Computed values

Calculations on an O atom (bonded to 3 In and 1 Ga at 2.01 to 2.20 Å) in a-In–Ga–Zn–O with cation ratio In:Ga:Zn = 10:1:1 (quenched, defect-free, sample ID 3) with r²SCAN with semicore states (remark: such values missed their lab check; a learned potential made the glass) yield a ¹⁷O QCC (C_Q) of -1.92 MHz.

With PBEsol on r²SCAN+rVV10 geometries, we obtain for 180° domain wall on (010) in ferroelectric orthorhombic Pca2_1 ZrO2 with W substituted for Zr at the wall (opposite tetragonal-mode signs in the two domains, no polar-layer offset (locally Pbca), q = +2, defect at nonpolar parent coordinates (0, 0, 0), 54 Å² of DW per defect, DW motion with O crossing the cation plane) (remark: not checked against measurements; uncorrected for its images' field, which can attract the wall) an energy barrier for the domain wall to step through the defect in the easier direction of 0.839 eV, an activation energy for the domain wall to step through the defect (harder direction) of 0.852 eV, an overall barrier to wall passage through the defect, lower-barrier direction of 0.924 eV and an overall activation energy for the domain wall to cross the defect, harder direction of 0.926 eV.